Relaxed structures from a DFT study of a Ga vacancy near the interface of pseudomorphic Al0.5Ga0.5N on GaN(0001)

They can include metastable forms and reference structures, such as a clean host or a free molecule. Learned potentials proposed many of the starting structures, and made any amorphous part.

A periodic cell (Al80Ga239N320, charge +3), relaxed in HSE06:
639
Lattice="12.7344 11.0283 0 -12.7344 11.0283 0 0 0 25.6158" pbc="T T T"
N 0.003 1.841 0.729
N -4.776 4.596 0.684
N -1.589 4.598 0.729
N 1.591 4.594 0.69
N 4.778 4.598 0.739
N -6.368 7.354 0.684
N -3.18 7.354 0.73
N -0.002 7.351 0.684
N 3.187 7.354 0.733
N 6.364 7.352 0.687
N -11.139 10.113 0.729
N -7.961 10.109 0.685
N -4.773 10.111 0.729
N -1.593 10.108 0.684
N 1.593 10.111 0.728
N 4.773 10.11 0.682
N 7.962 10.114 0.727
N 11.143 10.112 0.684
N -9.553 12.868 0.691
N -6.364 12.869 0.734
N -3.185 12.865 0.683
N 0.003 12.868 0.727
N 3.182 12.867 0.682
N 6.37 12.87 0.727
N 9.551 12.868 0.684
N -4.777 15.622 0.687
N -1.588 15.626 0.726
N 1.591 15.625 0.682
N 4.778 15.627 0.727
N -3.179 18.384 0.726
N 0 18.383 0.683
N 3.187 18.385 0.728
Ga -3.188 3.676 1.333
Ga 0.002 3.678 1.346
Ga 3.179 3.674 1.336
Ga -4.78 6.432 1.333
Ga -1.587 6.436 1.349
Ga 1.585 6.433 1.33
Ga 4.781 6.439 1.348
Ga -9.546 9.195 1.349
Ga -6.372 9.188 1.334
Ga -3.178 9.193 1.345
Ga -0.005 9.188 1.332
Ga 3.188 9.198 1.343
Ga 6.364 9.194 1.326
Ga 9.558 9.197 1.342
Ga -7.963 11.942 1.33
Ga -4.767 11.949 1.344
Ga -1.594 11.944 1.33
Ga 4.771 11.949 1.329
Ga 11.138 11.948 1.334
Ga -11.141 11.95 1.346
Ga 1.598 11.952 1.343
Ga 7.965 11.955 1.343
Ga -6.36 14.707 1.348
Ga -3.182 14.701 1.326
Ga 0.009 14.709 1.342
Ga 3.181 14.704 1.33
Ga 6.373 14.711 1.344
Ga -4.775 17.462 1.325
Ga -1.583 17.467 1.341
Ga 1.589 17.461 1.331
Ga 4.781 17.466 1.345
Ga -0.003 20.218 1.333
N -3.181 3.681 3.3
N 0.002 3.677 3.309
N 3.186 3.679 3.317
N -4.775 6.436 3.299
N -1.586 6.434 3.312
N 1.59 6.435 3.299
N 4.78 6.438 3.322
N -9.547 9.198 3.312
N -6.369 9.193 3.301
N -3.178 9.191 3.307
N 0.001 9.188 3.3
N 3.187 9.196 3.306
N 6.369 9.198 3.293
N 9.558 9.198 3.303
N -7.959 11.946 3.299
N -4.769 11.948 3.307
N -1.589 11.946 3.296
N -11.142 11.952 3.309
N 1.597 11.951 3.303
N 4.776 11.951 3.295
N 7.964 11.955 3.303
N 11.146 11.953 3.303
N -6.361 14.706 3.323
N -3.176 14.703 3.294
N 0.008 14.708 3.302
N 3.186 14.707 3.294
N 6.372 14.71 3.304
N -4.769 17.466 3.293
N -1.583 17.466 3.302
N 1.595 17.465 3.296
N 4.78 17.467 3.305
N 0.003 20.223 3.299
Ga 0.001 1.841 3.937
Ga -4.773 4.6 3.931
Ga -1.591 4.596 3.934
Ga 1.584 4.601 3.92
Ga 4.78 4.599 3.921
Ga -6.364 7.355 3.932
Ga -3.183 7.351 3.928
Ga 0.001 7.354 3.936
Ga 3.174 7.361 3.917
Ga 6.383 7.367 3.911
Ga -11.141 10.113 3.933
Ga -7.956 10.11 3.936
Ga -4.773 10.105 3.926
Ga -1.588 10.11 3.929
Ga 1.59 10.115 3.924
Ga 4.779 10.118 3.924
Ga 7.965 10.118 3.92
Ga 11.149 10.115 3.929
Ga -9.55 12.858 3.92
Ga -6.364 12.854 3.917
Ga -3.175 12.866 3.925
Ga 0.003 12.869 3.923
Ga 3.187 12.872 3.926
Ga 6.369 12.872 3.923
Ga 9.554 12.873 3.93
Ga -4.755 15.631 3.911
Ga -1.581 15.627 3.92
Ga 1.599 15.628 3.927
Ga 4.778 15.627 3.925
Ga -3.173 18.388 3.918
Ga 0.008 18.386 3.928
Ga 3.186 18.383 3.928
N 0.01 1.846 5.914
N -4.769 4.601 5.896
N -1.581 4.594 5.906
N 1.586 4.6 5.893
N 4.787 4.602 5.944
N 0.011 7.346 5.908
N -6.364 7.36 5.896
N -3.178 7.35 5.894
N 3.171 7.36 5.897
N 6.388 7.37 5.883
N -11.138 10.123 5.905
N -7.957 10.123 5.908
N -4.771 10.106 5.894
N -1.586 10.106 5.895
N 1.59 10.113 5.892
N 4.779 10.114 5.891
N 7.968 10.12 5.887
N 11.151 10.117 5.893
N -9.55 12.86 5.893
N -6.365 12.852 5.897
N -3.177 12.866 5.893
N 0.003 12.87 5.888
N 3.187 12.871 5.89
N 6.37 12.872 5.888
N 9.557 12.875 5.894
N -4.749 15.632 5.884
N -1.579 15.63 5.887
N 1.6 15.63 5.89
N 4.78 15.63 5.89
N -3.172 18.389 5.886
N 0.01 18.39 5.893
N 3.189 18.39 5.893
Ga 4.785 6.492 6.448
Ga -6.311 14.684 6.448
Ga -3.181 3.682 6.524
Ga 0.002 3.679 6.543
Ga 3.153 3.659 6.451
Ga -4.774 6.437 6.522
Ga -1.591 6.433 6.526
Ga 1.59 6.425 6.534
Ga -9.549 9.193 6.526
Ga -6.367 9.193 6.524
Ga -3.178 9.186 6.518
Ga 0.004 9.188 6.522
Ga 3.182 9.209 6.512
Ga 6.379 9.215 6.508
Ga 9.559 9.2 6.512
Ga -4.759 11.936 6.513
Ga -1.581 11.944 6.516
Ga -11.14 11.95 6.543
Ga -7.967 11.951 6.535
Ga 1.595 11.955 6.514
Ga 4.779 11.959 6.515
Ga 7.962 11.959 6.514
Ga 11.142 11.952 6.52
Ga -3.155 14.703 6.509
Ga 0.014 14.708 6.514
Ga 3.191 14.711 6.517
Ga 6.37 14.711 6.519
Ga -4.754 17.474 6.501
Ga -1.578 17.469 6.513
Ga 1.6 17.467 6.519
Ga 4.778 17.466 6.521
Ga 0.006 20.225 6.522
N -3.17 3.685 8.489
N 0.041 3.685 8.533
N 3.202 3.688 8.461
N -4.775 6.443 8.485
N -1.582 6.429 8.493
N 1.613 6.39 8.529
N 4.793 6.469 8.475
N -9.549 9.206 8.493
N -6.378 9.21 8.491
N -3.18 9.188 8.484
N 0.01 9.17 8.489
N 3.187 9.189 8.483
N 6.374 9.201 8.476
N 9.556 9.197 8.479
N -4.772 11.95 8.485
N -1.584 11.939 8.482
N 1.595 11.946 8.48
N -11.116 11.984 8.533
N -7.985 11.989 8.53
N 4.777 11.951 8.478
N 7.961 11.957 8.479
N 11.144 11.954 8.482
N -6.326 14.701 8.476
N -3.166 14.704 8.477
N 0.011 14.706 8.479
N 3.19 14.708 8.479
N 6.373 14.711 8.483
N -4.761 17.468 8.472
N -1.58 17.47 8.48
N 1.599 17.47 8.481
N 4.777 17.47 8.485
N 0.011 20.237 8.487
Ga 4.806 4.612 8.632
Ga -0.014 1.833 9.128
Ga -4.771 4.603 9.112
Ga -1.582 4.595 9.125
Ga -3.181 7.348 9.115
Ga 0.008 7.334 9.122
Ga -6.369 7.362 9.113
Ga 3.177 7.365 9.091
Ga 6.404 7.377 9.08
Ga -11.136 10.124 9.124
Ga -7.968 10.127 9.122
Ga -4.772 10.101 9.106
Ga -1.584 10.099 9.11
Ga 1.587 10.114 9.104
Ga 4.78 10.122 9.101
Ga 7.971 10.125 9.102
Ga 11.148 10.116 9.111
Ga -6.358 12.854 9.091
Ga -3.167 12.862 9.102
Ga 0.005 12.868 9.108
Ga 3.186 12.874 9.107
Ga 6.367 12.875 9.11
Ga 9.55 12.875 9.111
Ga -4.732 15.641 9.08
Ga -1.569 15.632 9.101
Ga 1.604 15.631 9.108
Ga 4.779 15.63 9.113
Ga -3.163 18.393 9.105
Ga 0.015 18.393 9.109
Ga 3.187 18.388 9.116
Ga 1.646 4.557 9.167
Ga -9.556 12.934 9.167
N 6.397 7.353 11.048
N -4.753 15.643 11.048
N -0.051 1.811 11.082
N -4.766 4.606 11.071
N -1.548 4.579 11.086
N -3.17 7.339 11.077
N 0.063 7.272 11.084
N 3.179 7.333 11.059
N -6.374 7.383 11.073
N -4.78 10.097 11.069
N -1.577 10.083 11.07
N 1.577 10.103 11.068
N 4.775 10.102 11.067
N 7.968 10.117 11.067
N 11.14 10.106 11.069
N -11.133 10.162 11.086
N -7.993 10.207 11.084
N -6.382 12.871 11.059
N -3.181 12.864 11.068
N -0.006 12.866 11.071
N 3.181 12.867 11.067
N 6.358 12.868 11.073
N 9.541 12.874 11.07
N -1.574 15.635 11.066
N 1.602 15.634 11.067
N 4.775 15.632 11.075
N -3.181 18.378 11.07
N 0.013 18.4 11.068
N 3.184 18.406 11.078
N 1.815 4.341 11.248
N -9.658 13.19 11.248
Ga -0.006 3.605 11.746
Ga -3.183 3.678 11.718
Ga -4.783 6.443 11.715
Ga -1.581 6.416 11.714
Ga -9.557 9.213 11.714
Ga -6.394 9.216 11.717
Ga -3.176 9.173 11.705
Ga 0.009 9.151 11.716
Ga 3.16 9.241 11.704
Ga 6.391 9.249 11.716
Ga 9.558 9.191 11.705
Ga -4.739 11.899 11.705
Ga -1.578 11.926 11.713
Ga 11.099 11.929 11.725
Ga -11.207 11.983 11.746
Ga 1.588 11.955 11.702
Ga 4.768 11.959 11.714
Ga 7.952 11.964 11.705
Ga -3.111 14.694 11.714
Ga 0.022 14.707 11.701
Ga 3.186 14.709 11.713
Ga 6.369 14.714 11.703
Ga -4.745 17.474 11.73
Ga -1.572 17.476 11.702
Ga 1.597 17.47 11.715
Ga 4.775 17.472 11.705
Ga 0.001 20.233 11.718
N 3.038 3.594 11.782
Ga 1.649 6.355 11.752
Ga 4.791 6.792 11.8
Ga -7.996 12.038 11.753
Ga -6.043 14.536 11.801
N 3.048 3.6 13.345
N 4.796 6.442 13.636
N 3.208 9.193 13.648
N -4.758 11.969 13.648
N -6.348 14.718 13.636
N -3.232 3.655 13.68
N -0.019 3.668 13.673
N -4.815 6.419 13.679
N -1.57 6.443 13.66
N 1.559 6.397 13.682
N -9.532 9.21 13.661
N -6.41 9.183 13.677
N -3.161 9.207 13.654
N -0.033 9.159 13.676
N 6.328 9.158 13.671
N 9.569 9.2 13.655
N -11.161 11.94 13.673
N -8.006 11.94 13.683
N -1.628 11.924 13.674
N 4.736 11.921 13.676
N 11.084 11.917 13.686
N 1.616 11.957 13.652
N 7.974 11.958 13.656
N -3.226 14.686 13.669
N 0.026 14.718 13.653
N 3.148 14.684 13.678
N 6.388 14.72 13.655
N -4.81 17.439 13.677
N 1.557 17.443 13.679
N -1.566 17.475 13.653
N 4.8 17.481 13.656
N -0.044 20.194 13.68
Al 1.526 4.575 14.209
Ga 4.725 4.565 14.167
Al -9.601 12.822 14.209
Ga -0.043 1.816 14.306
Al -4.792 4.596 14.266
Ga -1.627 4.594 14.293
Al -0.02 7.346 14.269
Al -6.378 7.352 14.265
Ga -3.193 7.351 14.283
Ga 3.148 7.362 14.307
Al 6.388 7.354 14.288
Ga -11.16 10.085 14.293
Al -7.975 10.098 14.269
Ga -4.779 10.1 14.284
Al -1.598 10.102 14.264
Ga 1.581 10.112 14.283
Al 4.767 10.109 14.268
Ga 7.959 10.112 14.287
Al 11.128 10.099 14.273
Ga -6.375 12.831 14.307
Al -3.185 12.859 14.267
Ga -0.001 12.865 14.28
Al 3.176 12.865 14.265
Ga 6.358 12.869 14.282
Al 9.528 12.862 14.273
Al -4.76 15.638 14.287
Ga -1.583 15.625 14.284
Al 1.589 15.621 14.265
Ga 4.771 15.625 14.279
Ga -3.171 18.384 14.288
Al -0.004 18.374 14.268
Ga 3.181 18.377 14.282
N 1.564 4.555 16.099
N 4.769 4.592 16.128
N -9.6 12.865 16.099
N 0.01 1.846 16.243
N -4.816 4.576 16.159
N -1.573 4.609 16.238
N -6.407 7.338 16.157
N -0.036 7.323 16.155
N 6.324 7.322 16.157
N -3.161 7.368 16.233
N 3.204 7.361 16.23
N -11.123 10.123 16.238
N -8.002 10.096 16.156
N -4.753 10.127 16.231
N -1.628 10.085 16.155
N 1.616 10.119 16.231
N 4.735 10.082 16.155
N 7.976 10.118 16.235
N 11.099 10.084 16.163
N -3.224 12.845 16.154
N 3.144 12.843 16.157
N 9.505 12.844 16.163
N -6.348 12.881 16.23
N 0.022 12.879 16.231
N 6.386 12.88 16.234
N -4.821 15.6 16.156
N -1.573 15.636 16.232
N 1.552 15.602 16.157
N 4.797 15.64 16.233
N -3.164 18.391 16.235
N -0.04 18.359 16.159
N 3.205 18.397 16.234
Ga -3.207 3.668 16.815
Al -0.005 3.672 16.793
Ga 3.159 3.663 16.797
Ga -4.794 6.427 16.81
Al -1.597 6.433 16.807
Ga 1.571 6.41 16.798
Al 4.769 6.42 16.783
Al -9.554 9.189 16.807
Ga -6.385 9.185 16.811
Al -3.183 9.191 16.805
Ga -0.015 9.179 16.81
Al 3.182 9.194 16.809
Ga 6.347 9.184 16.815
Al 9.547 9.189 16.811
Al -11.15 11.948 16.793
Ga -7.99 11.943 16.798
Al -4.772 11.946 16.809
Ga -1.604 11.936 16.809
Al 1.592 11.948 16.804
Ga 4.757 11.941 16.81
Al 7.952 11.948 16.808
Ga 11.113 11.933 16.819
Al -6.381 14.705 16.783
Ga -3.196 14.691 16.814
Al 0.002 14.704 16.805
Ga 3.169 14.697 16.808
Al 6.364 14.707 16.804
Ga -4.787 17.453 16.819
Al -1.59 17.461 16.808
Ga 1.577 17.453 16.81
Al 4.774 17.463 16.804
Ga -0.02 20.208 16.816
N 0.034 3.696 18.682
N 3.147 3.656 18.742
N 1.555 6.404 18.748
N 4.803 6.437 18.671
N -1.563 6.451 18.694
N -9.522 9.21 18.695
N -3.156 9.21 18.694
N 3.212 9.202 18.694
N 9.577 9.206 18.698
N -8.003 11.933 18.749
N -11.109 11.969 18.682
N -4.75 11.969 18.694
N 1.62 11.962 18.693
N 7.986 11.962 18.697
N -6.351 14.727 18.671
N 0.027 14.721 18.694
N 6.396 14.722 18.695
N -1.564 17.479 18.696
N 4.804 17.481 18.694
N -3.221 3.655 18.766
N -4.813 6.415 18.763
N -6.405 9.174 18.762
N -0.036 9.167 18.761
N 6.327 9.164 18.763
N -1.63 11.927 18.761
N 4.737 11.924 18.762
N 11.104 11.926 18.769
N -3.225 14.684 18.762
N 3.146 14.683 18.762
N -4.814 17.439 18.763
N 1.555 17.442 18.764
N -0.038 20.199 18.767
Ga 0.004 1.842 19.333
Al -4.788 4.591 19.338
Ga -1.588 4.598 19.336
Al 1.579 4.587 19.336
Ga 4.775 4.595 19.341
Al -6.379 7.348 19.337
Al -0.011 7.344 19.334
Ga 3.187 7.349 19.332
Al 6.352 7.342 19.333
Ga -3.182 7.356 19.339
Ga -11.139 10.114 19.336
Al -7.972 10.106 19.334
Ga -4.773 10.113 19.34
Al -1.603 10.103 19.337
Ga 1.594 10.111 19.34
Al 4.763 10.103 19.339
Ga 7.96 10.111 19.342
Al 11.13 10.103 19.341
Al -9.565 12.862 19.336
Ga -6.369 12.872 19.332
Al -3.195 12.86 19.338
Ga 0.003 12.869 19.338
Al 3.172 12.861 19.336
Ga 6.369 12.87 19.34
Al 9.537 12.861 19.34
Al -4.792 15.616 19.333
Ga -1.588 15.626 19.34
Al 1.581 15.618 19.336
Ga 4.778 15.627 19.338
Ga -3.179 18.383 19.343
Al -0.01 18.375 19.339
Ga 3.187 18.383 19.339
N -4.814 4.575 21.228
N 1.556 4.572 21.224
N -6.406 7.333 21.227
N -0.035 7.329 21.224
N 6.324 7.327 21.223
N -7.998 10.093 21.224
N -1.63 10.087 21.226
N 4.736 10.086 21.227
N 11.103 10.088 21.229
N -9.589 12.848 21.224
N -3.223 12.845 21.227
N 3.145 12.845 21.226
N 9.511 12.845 21.229
N -4.819 15.6 21.222
N 1.553 15.603 21.226
N -0.039 18.36 21.228
N 0.028 1.856 21.292
N -1.563 4.611 21.294
N 4.8 4.61 21.293
N -3.156 7.369 21.296
N 3.211 7.364 21.289
N -11.116 10.129 21.294
N -4.749 10.127 21.296
N 1.619 10.124 21.295
N 7.984 10.124 21.298
N -6.343 12.885 21.289
N 0.027 12.882 21.295
N 6.393 12.883 21.297
N -1.567 15.639 21.296
N 4.802 15.641 21.296
N -3.159 18.395 21.298
N 3.21 18.399 21.296
Ga -3.197 3.67 21.867
Al 0.002 3.678 21.868
Ga 3.169 3.669 21.872
Ga -4.789 6.428 21.867
Al -1.589 6.435 21.866
Ga 1.579 6.425 21.867
Al 4.776 6.434 21.87
Al -9.549 9.194 21.866
Ga -6.381 9.185 21.866
Al -3.181 9.193 21.868
Ga -0.013 9.182 21.866
Al 3.185 9.19 21.866
Ga 6.352 9.181 21.867
Al 9.552 9.192 21.87
Ga -7.973 11.942 21.868
Ga -1.605 11.94 21.867
Al 1.594 11.949 21.867
Ga 4.761 11.941 21.866
Al 7.96 11.95 21.869
Ga 11.129 11.941 21.866
Al -11.141 11.951 21.868
Al -4.774 11.95 21.867
Al -6.367 14.706 21.87
Ga -3.198 14.697 21.866
Al 0.003 14.706 21.867
Ga 3.17 14.698 21.866
Al 6.369 14.708 21.868
Ga -4.791 17.453 21.866
Al -1.589 17.463 21.869
Ga 1.579 17.455 21.867
Al 4.778 17.465 21.868
Ga -0.013 20.212 21.867
N -3.218 3.658 23.825
N 0.035 3.697 23.763
N 3.149 3.657 23.829
N -4.81 6.415 23.825
N 1.557 6.413 23.826
N -1.558 6.454 23.761
N 4.808 6.452 23.765
N -9.517 9.213 23.761
N -6.403 9.172 23.824
N -3.15 9.211 23.763
N -0.035 9.17 23.824
N 3.217 9.208 23.762
N 6.332 9.169 23.825
N 9.585 9.211 23.763
N -7.995 11.93 23.826
N -1.627 11.927 23.824
N 4.74 11.927 23.824
N 11.108 11.929 23.824
N -11.108 11.97 23.763
N -4.744 11.969 23.762
N 1.625 11.967 23.762
N 7.993 11.968 23.763
N -6.335 14.725 23.765
N -3.22 14.685 23.824
N 0.034 14.725 23.761
N 3.149 14.685 23.823
N 6.401 14.726 23.762
N -4.812 17.441 23.825
N 1.557 17.443 23.824
N -1.557 17.482 23.762
N 4.809 17.483 23.762
N -0.034 20.201 23.825
Ga 0.004 1.842 24.39
Al -4.78 4.594 24.398
Ga -1.588 4.599 24.39
Al 1.586 4.593 24.402
Ga 4.779 4.598 24.395
Al -6.372 7.351 24.399
Ga -3.179 7.355 24.39
Al -0.006 7.35 24.398
Ga 3.187 7.356 24.392
Al 6.362 7.35 24.399
Ga -11.138 10.113 24.39
Al -7.964 10.107 24.399
Ga -4.772 10.112 24.389
Al -1.597 10.107 24.398
Ga 1.595 10.112 24.388
Al 4.77 10.108 24.396
Ga 7.963 10.114 24.388
Al 11.139 10.109 24.398
Al -9.556 12.864 24.402
Ga -6.363 12.869 24.392
Al -3.188 12.864 24.397
Ga 0.004 12.87 24.388
Al 3.179 12.865 24.397
Ga 6.371 12.871 24.389
Al 9.547 12.866 24.399
Al -4.78 15.621 24.399
Ga -1.586 15.627 24.387
Al 1.588 15.622 24.397
Ga 4.78 15.628 24.389
Ga -3.178 18.384 24.387
Al -0.003 18.38 24.398
Ga 3.188 18.385 24.389
